Formula & Space group & Functional & Result \\
\hline
VTl2Br5Cl & I4mm & r2SCAN+U+rVV10 & VBM-referenced center of mass of the occupied Br 4p partial DOS -1.74 eV; number of electrons in occupied 3p states per Cl atom 5.3; VBM-referenced center of mass of the occupied Cl 3p partial DOS -2.67 eV \\
V3NbC2P2 & P3m1 & r2SCAN meta-GGA & mean Bader effective charge Q_B of Nb 1.51 e; mean Bader effective charge Q_B of V 1.40 e; mean Bader effective charge Q_B of C -1.74 e; mean Bader effective charge Q_B of P -1.11 e \\
GaMnFe2 & P4/mmm & r2SCAN meta-GGA & Im ε_inter at ħω = 0.5 eV 55; Im ε_inter at ħω = 0.75 eV 57; Im ε_inter at ħω = 1 eV 60; Im ε_inter at ħω = 1.25 eV 40; Im ε_inter at ħω = 1.5 eV 32; Im ε_inter at ħω = 2 eV 21 \\
AuK5Br4 & C2/m & r2SCAN+rVV10 & closest K–Br contact distance 3.26 Å; closest K–Au contact distance 3.29 Å \\
Ga2ZnAu3 & Pmmn & r2SCAN meta-GGA & N_5d(E_F) of Au in states/(eV·Au atom) 0.048; N_3d(E_F) of Zn in states/(eV·Zn atom) 0.005; N_4s(E_F) of Ga in states/(eV·Ga atom) 0.083; N_4p(E_F) of Ga in states/(eV·Ga atom) 0.23 \\
VOSe & P3m1 & r2SCAN+rVV10 & V-site V_zz 4.86 ×10²¹ V/m²; η_Q(V) 0.00; size of the V NMR quadrupolar coupling C_Q 6.11 MHz; highest nuclear quadrupole resonance frequency of vanadium 1.31 MHz; O-site V_zz -0.85 ×10²¹ V/m²; η_Q(O) 0.00 \\
Ga5CoZr3 & P-62m & r2SCAN meta-GGA & mean ε2 over 800–2500 nm (interband only, no Drude term) 20 \\
Co2MnW & P4/mmm & r2SCAN meta-GGA & Im ε_inter at ħω = 0.5 eV 33; Im ε_inter at ħω = 0.75 eV 20; Im ε_inter at ħω = 1 eV 22; Im ε_inter at ħω = 1.25 eV 19; Im ε_inter at ħω = 1.5 eV 20; Im ε_inter at ħω = 2 eV 22 \\